## Nb$_4$CrFeB$_4$ in P4/m
HSE06 results
remark: doubtful: it includes the strain energy of another functional's geometry
energy of formation: -0.64 eV per atom

## C$_{24}$F$_{16}$N$_2$ in P2$_1$/c
rVV10 results
energy of formation: -0.70 eV per atom

## HgFeRh$_4$Al$_2$ in P4/mmm
r²SCAN+rVV10 results
energy of formation: -0.56 eV per atom

## BaLuTe2F in P4/mmm
PET-MAD-S 1.6 (machine-learned potential) results
energy of formation: -2.54 eV per atom

## InB$_3$N$_4$ in Cm
rSCAN results
remark: doubtful: it includes the strain energy of another functional's geometry
energy of formation: -0.80 eV per atom

## VSnSe3Te in Cm
r²SCAN+D3(BJ) results
energy of formation: -0.49 eV per atom

## Cs$_3$SbBr$_6$ in Fm$\bar{3}$m
r²SCAN+D4 results
energy of formation: -1.63 eV per atom

## Lu$_5$BiSe$_4$ in Immm
r²SCAN results
energy of formation: -1.57 eV per atom

## Bi$_3$SbTe$_6$ in R3m
r²SCAN+rVV10 results
energy of formation: -0.23 eV per atom

## Ge$_2$H$_8$NO$_2$P in P2$_1$/c
mBEEF results
remark: doubtful: it includes the strain energy of another functional's geometry
energy of formation: -0.49 eV per atom

## Ca$_5$Ga$_4$Sn in P4/mmm
r²SCAN+rVV10 results
energy of formation: -0.52 eV per atom

## CuSiNS in R3m
r²SCAN results
energy of formation: 0.46 eV per atom

## SrRuAl$_2$ in Cmcm
HSE06 results
energy of formation: -0.39 eV per atom

## LaFe$_2$CoC in P4/mmm
RPA@PBEsol results
remark: doubtful: it includes the strain energy of another functional's geometry
energy of formation: 0.25 eV per atom

## YPt$_3$B$_2$ in P6/mmm
MACE-MPA-0 (machine-learned potential) results
energy of formation: -0.60 eV per atom

## NaLiHgTe$_2$ in I$\bar{4}$m2
MS0 results
energy of formation: -0.68 eV per atom

## Fe7InCN in P42/mmc
MACE-MPA-0 (machine-learned potential) results
energy of formation: 0.05 eV per atom

## Ti$_2$MnCdC in P4/mmm
SevenNet-l3i5 (machine-learned potential) results
energy of formation: -0.29 eV per atom

## AlBN$_2$ in P2$_1$/m
rev-vdW-DF2 results
energy of formation: 0.01 eV per atom

## LiInPb$_2$O$_6$ in P$\bar{3}$1m
r²SCAN results
energy of formation: -1.30 eV per atom

## LaCoAuGa$_2$ in P4/nmm
r²SCAN results
energy of formation: -0.49 eV per atom

## CoAlNO in Pmc2$_1$
GGA-PBEsol results
remark: not the ground state
energy of formation: -1.12 eV per atom

## BaYBi in I4/mmm
GAM results
energy of formation: -0.41 eV per atom

## Pd3Co4Ni in Pm
GGA-PBEsol results
energy of formation: 0.06 eV per atom

## Zn2Sn2HgTe5 in P1
HSE06 results
remark: doubtful: it includes the strain energy of another functional's geometry
energy of formation: -0.28 eV per atom

## CuPt3Au3In3 in P3m1
r²SCAN results
remark: doubtful: it includes the strain energy of another functional's geometry
energy of formation: -0.24 eV per atom

## Sn$_3$Pb$_4$SeTe$_6$ in C2/m
PET-OMat-S (machine-learned potential) results
energy of formation: -0.37 eV per atom

## Co$_4$AgAl$_5$ in P4/mmm
MS-B86bl results
remark: doubtful: it includes the strain energy of another functional's geometry
energy of formation: -0.53 eV per atom

## V$_2$Pt$_3$S$_6$Se$_4$ in P3m1
r²SCAN+D3(BJ) results
energy of formation: -0.64 eV per atom

## Sn$_2$Ge$_2$Pb$_3$ in R3m
MS2 results
remark: doubtful: it includes the strain energy of another functional's geometry
energy of formation: 0.22 eV per atom

## ZrAu$_8$ in I4/mmm
MACE-MPA-0 (machine-learned potential) results
energy of formation: -0.20 eV per atom

## SrRh$_2$SiGe in Cm
SG4 results
remark: doubtful: it includes the strain energy of another functional's geometry
energy of formation: -0.88 eV per atom